Simulation summary

Q: What does r2SCAN shifted to the HSE06 gap give for MoO2(TeO3) [Cc]?
A: The refractive index nb at 589 nm is 2.30, the n (λ = 589 nm, E at 21° to c) is 2.33 and the index of refraction at 43° to the a-axis for a wavelength of 589 nm is 2.57.